Formula & Space group & System & Theory & BEEF-vdW decomposition energy ΔE$_d$ (compound minus competing-phase mixture) [meV per atom] \\
\hline
monoclinic K$_3$AlTa$_4$Si$_2$O$_{17}$ & #12 & compare: mixture & BEEF-vdW against the same mixture relaxed again & 110 \\
tetragonal ZnBeTe$_2$ & #122 & compare: mixture & BEEF-vdW against the same mixture relaxed again & 10 \\